First-principles data

sodium indium fluoride (Na4In2F) (space group Cmmm); DFT-r2SCAN; largest site-resolved magnetic moment 0.09 μB; magnetic polarization J 0.00 T; magnitude of the spin polarization at the Fermi level 0.0 %; E(lowest non-FM order) − E(FM) -21 meV per magnetic atom
Rb2Cd(CO3)2 (space group R-3m); DFT-HSE06; calculated band gap 4.67 eV
barium tantalum oxide (BaTaO3) (space group Pm-3m); isotropic Eliashberg theory in r²SCAN; isotropic Eliashberg Tc (r2SCAN) 0.0 K
ZrNi3H4 (space group P-43m); DFT-r2SCAN; calculated band gap 0.08 eV